Calculated properties

compound	case	functional	remark	result
In on Hf's site near the interface of amorphous HfO2 on amorphous InGa3Zn2O8	1.4 Å into the amorphous HfO2 from interface 2, at a site bonded to 6 O	HSE06	one site in one model; involves a charge at which the stack's own anions bond to each other; not converged with the cell's size; this method missed its lab check	effective correlation energy U_eff at charge state 0 -0.43 eV
interstitial oxygen in amorphous gallium zinc oxide (Ga:Zn = 1:2)	site hosting a peroxide anion at net defect charge 0, cation–O distances 1.86 Å (Ga) and 2.09 Å (Zn) for one atom, 1.91 and 2.12 Å (both Zn) for the other	HISS	a learned potential made the glass; not checked against measurements, and a related check on crystals missed; a single hole may be bound too weakly; one site in one model; includes a lasting rearrangement of the glass; a lower form of another sort isn't counted	effective correlation energy U_eff -0.69 eV
an Al vacancy near the interface of pseudomorphic Al0.25Ga0.75N on GaN(0001)	1.0 Å into the Al0.25Ga0.75N from interface 2, the N face, (000-1), of GaN against Al0.25Ga0.75N, at a site bonded to 4 N	r2SCAN	one site in one model; the defect moves or rebonds away from this site; a broken-symmetry spin state; the same calculation in HSE06 missed its lab check	effective correlation energy U_eff at charge state +2 -0.42 eV; effective correlation energy U_eff at charge state +1 0.06 eV
V_O near the a-ZrO₂/a-SiO₂ interface	4.0 Å deep in the a-ZrO₂ layer measured from interface 2, bonded to 3 Zr	TASK	one site in one model; a nearby site is lower; a lower state of another sort isn't counted; a lower structure may be missing; the same calculation in HSE06 missed its lab check	effective correlation energy U_eff at charge state +1 0.57 eV
silicon vacancy close to the Si(111)/SiO₂ interface	Si side of interface 1, 8.0 Å in, site bound to 4 Si	HSE06	one site in one model; this method missed its lab check	effective correlation energy U_eff at charge state +1 0.16 eV
an As vacancy near the interface of Al2O3 on In0.5Ga0.5As(110)	7.1 Å into the In0.5Ga0.5As from interface 1, the upper (110) face of In0.5Ga0.5As against Al2O3, at a site bonded to 2 Ga + 2 In	HSE06	one site in one model; includes a wider rearrangement of the stack; this method missed its lab check	effective correlation energy U_eff at charge state -1 0.69 eV; effective correlation energy U_eff at charge state -2 -0.12 eV
interstitial H near the interface of HfO2 on GaN(0001)	2.4 Å into the GaN from interface 2, the N face, (000-1), of GaN against HfO2, bonded to 1 N at charge +1, bonded to 3 Ga at charge -1	TASK	one site in one model; its depth differs with its charge; the same calculation in HSE06 missed its lab check	effective correlation energy U_eff at charge state 0 -4.24 eV
As vacancy near the heterointerface of In₀.₅Ga₀.₅P grown pseudomorphically on GaAs(001)	4.9 Å into the GaAs from interface 1, site bonded to 4 Ga	TASK	one site in one model; the defect moves or rebonds away from this site; not converged with the cell's size; the same calculation in HSE06 missed its lab check	effective correlation energy U_eff at charge state -1 0.40 eV; effective correlation energy U_eff at charge state -2 -0.43 eV
substitutional nitrogen impurity (N_O) in amorphous In-Ga-Zn-O of composition In:Ga:Zn = 2:2:1	at an O site with original bond lengths of 1.86 and 1.92 Å (Ga–O) and 2.17 Å (In–O)	HSE06	a learned potential made the glass; not checked against measurements, and a related check on crystals missed; a single hole may be bound too weakly; one site in one model	effective correlation energy U_eff -0.19 eV
interstitial O in amorphous In-Ga-Zn oxide (In:Ga:Zn = 1:1:2)	at a site where it rests at charge 0 as a peroxide ion, with O bonded to Ga at 1.97 Å, Ga at 2.05 Å, and O bonded to Ga at 1.92 Å, Zn at 1.95 Å	HSE06	a learned potential made the glass; not checked against measurements, and a related check on crystals missed; a single hole may be bound too weakly; one site in one model; includes a lasting rearrangement of the glass; a lower form of another sort isn't counted	effective correlation energy U_eff -1.18 eV
near-interface V_Si at SiO₂/4H-SiC(11̄00)	interface 2, site 0.2 Å inside 4H-SiC, with 3 C and 1 O nearest neighbours bonded	HSE06	one site in one model; the defect moves or rebonds away from this site; this method missed its lab check	effective correlation energy U_eff at charge state +1 0.65 eV
interstitial O near the interface of amorphous Al2O3 on monolayer MoS2	2.1 Å into the amorphous Al2O3 from interface 1, bonded to 1 Al + 1 O at charge +2, bonded to 2 Al + 1 H at charge -2	TASK	one site in one model; includes a wider rearrangement of the stack; not converged with the cell's size; an unsure charge correction; its depth differs with its charge; the same calculation in HSE06 missed its lab check	effective correlation energy U_eff at charge state +1 -1.35 eV
O vacancy near an interface of the HfO₂/SiO₂/Si(001) stack	within amorphous SiO₂, 0.8 Å from interface 3 (second SiO₂/HfO₂ boundary), site bound to 2 Hf + 1 Si	HISS	one site in one model; the defect moves or rebonds away from this site; not converged with the cell's size; the same calculation in HSE06 missed its lab check	effective correlation energy U_eff at charge state +1 -1.16 eV
C interstitial near the amorphous Al₂O₃/amorphous InGaZn₄O₇ interface	in a-Al₂O₃, 2.0 Å from interface 2, bonded to 1 Al + 2 O for q = +2 and 2 Al + 1 O for q = 0	TASK	one site in one model; includes a wider rearrangement of the stack; not converged with the cell's size; the same calculation in HSE06 missed its lab check	effective correlation energy U_eff at charge state +1 -0.85 eV
interstitial O in amorphous In-Zn oxide (In:Zn = 5:1)	at a site where it rests at charge 0 as a peroxide ion, with O bonded to Zn at 1.95 Å, In at 2.36 Å, and O bonded to Zn at 2.12 Å, In at 2.15 Å	DD-PBE0	a learned potential made the glass; not checked against measurements, and a related check on crystals missed; a single hole may be bound too weakly; one site in one model; includes a lasting rearrangement of the glass	effective correlation energy U_eff -1.08 eV
germanium vacancy close to the Ge(001)/SiO₂ interface	Ge side of interface 1, 3.4 Å in, site bound to 4 Ge	HSE06	one site in one model; not converged with the cell's size; this method missed its lab check	effective correlation energy U_eff at charge state -2 0.62 eV; effective correlation energy U_eff at charge state -3 0.27 eV